Simulation summary

Calculations on sodium gallate (NaGaO2) (R-3m) ((0001) in-plane biaxial strain of +3%) with r²SCAN (remark: without LO-TO splitting) yield a highest phonon wavenumber at q = 0 (without LO–TO splitting) of 549 cm^-1.
With SevenNet-l3i5 (machine-learned potential), we obtain for Sc2Cd (P6_3/mmc) (remark: without LO-TO splitting) a highest phonon wavenumber at q = 0 (without LO–TO splitting) of 191 cm^-1.
Calculations on ordered Ba0.5Sr0.5O2 (Cmmm) with BEEF-vdW (remark: without LO-TO splitting) yield a highest phonon wavenumber at q = 0 (without LO–TO splitting) of 863 cm^-1.
Calculations on ordered Hg0.5Zn0.5Te (I-42d) (under 4.5 GPa pressure) with PBEsol (remark: without LO-TO splitting) yield a highest phonon wavenumber at q = 0 (without LO–TO splitting) of 215 cm^-1.
With r2SCAN+D3(BJ), we obtain for LaAuSTe (R-3m) (remark: without LO-TO splitting) a highest phonon wavenumber at q = 0 (without LO–TO splitting) of 251 cm^-1.
Calculations on tin dioxide (SnO2) (P2_1/c) with PET-OMat-S+D3(BJ) (machine-learned potential) (remark: without LO-TO splitting) yield a highest phonon wavenumber at q = 0 (without LO–TO splitting) of 646 cm^-1. In the lab, SnO2 (rutile, P42/mnm) shows a highest zone-centre phonon of 776 cm⁻¹ (B2g Raman).
Calculations on CoPt3Si8 (Pm-3m) with PBEsol (remark: without LO-TO splitting) yield a highest phonon wavenumber at q = 0 (without LO–TO splitting) of 430 cm^-1.
With r²SCAN, we obtain for ZnIn3AsTe4 (P1) (remark: without LO-TO splitting) a highest phonon wavenumber at q = 0 (without LO–TO splitting) of 218 cm^-1.
With vdW-DF2, we obtain for GaAl2BN4 (I-42m) (remark: without LO-TO splitting) a highest phonon wavenumber at q = 0 (without LO–TO splitting) of 756 cm^-1.
Calculations on Cd5Al3 (P4/mmm) with PBEsol (remark: without LO-TO splitting) yield a highest phonon wavenumber at q = 0 (without LO–TO splitting) of 199 cm^-1.
With PBEsol, we obtain for post-perovskite calcium stannate (ε = +2% along [100], all other strain components zero) (remark: without LO-TO splitting) a highest phonon wavenumber at q = 0 (without LO–TO splitting) of 660 cm^-1.
With HSE06+D3, we obtain for fluorine (F) (C2/m) (under 4.5 GPa pressure) (remark: without LO-TO splitting) a highest phonon wavenumber at q = 0 (without LO–TO splitting) of 1110 cm^-1.
With PET-OMAD-S (machine-learned potential), we obtain for ZrV5N6 (P-3m1) (remark: without LO-TO splitting) a highest phonon wavenumber at q = 0 (without LO–TO splitting) of 633 cm^-1.
Calculations on InGa3Al2P6 (Cm) with r²SCAN (remark: without LO-TO splitting) yield a highest phonon wavenumber at q = 0 (without LO–TO splitting) of 445 cm^-1.
Calculations on Rb2LuSbTe4 (P2/m) with r²SCAN (remark: without LO-TO splitting) yield a highest phonon wavenumber at q = 0 (without LO–TO splitting) of 151 cm^-1.
With r²SCAN, we obtain for La3RuZn2 (P4/mmm) ((001) in-plane biaxial strain of -2.4%) (remark: without LO-TO splitting) a highest phonon wavenumber at q = 0 (without LO–TO splitting) of 130 cm^-1.